Simulation summary

HSE06 on r²SCAN geometries predicts that an In atom (neighbours O at 2.07, 2.10, 2.13, 2.15 and 2.17 Å; nearest metal Ga at 3.02 Å; 2.26 Å from the defect) at an O vacancy (charge +2; the missing O was bonded to 1 In, 1 Ga and 1 Zn; nearest metals Zn at 2.0 Å, In at 2.3 Å, Ga at 2.9 Å, Zn at 3.2 Å and Ga at 3.3 Å) in low-density non-crystalline InGaZnO<sub>4</sub> (mass density 4.75 g/cm³) (remark: such values missed their lab check, which had only other elements; a learned potential made the glass) has a quadrupole coupling C_Q of ¹¹⁵In of 211 MHz and a field-gradient asymmetry η of 0.67.